DFT results

Cu₂Ni₃Ba (space group P6/mmm) by hybrid DFT (HSE06) => density of states within about 0.2 eV of the Fermi level 0.334 states/eV per atom, shear modulus (Hill average) 43.04 GPa, Young's modulus (Hill average) 112.0 GPa, elastic constant C11 139.8 GPa, elastic constant C12 70.05 GPa, elastic constant C13 60.41 GPa